## ordered Na$_{0.5}$Li$_{0.5}$InSe$_{2}$ (space group C222$_{1}$, orthorhombic)
PET-OMat-S (machine-learned potential) results
average volume per atom: 30.8 Å3/atom

## CdPtH$_{6}$ (space group R$\bar{3}$, rhombohedral)
DFT (PBE) results
average volume per atom: 9.6 Å3/atom